Simulation summary

| compound | space group | theory | remark | result |
|---|---|---|---|---|
| AgTi3 | P4/mmm | DFT (PBEsol) | - | density of states within about 0.2 eV of the Fermi level 1.028 states/eV per atom; mean Fermi velocity 1.994 10⁵ m/s |
| BaPd2SrZn2 | P-3m1 | DFT-LDA | doubtful | density of states within about 0.2 eV of the Fermi level 0.472 states/eV per atom |
| Ga2HfN2Nb3 | P3m1 | r²SCAN+rVV10 | - | density of states within about 0.2 eV of the Fermi level 0.492 states/eV per atom |
| Rh2SnY | I4/mmm | r²SCAN+rVV10 | - | density of states within about 0.2 eV of the Fermi level 0.363 states/eV per atom; mean Fermi velocity 5.826 10⁵ m/s |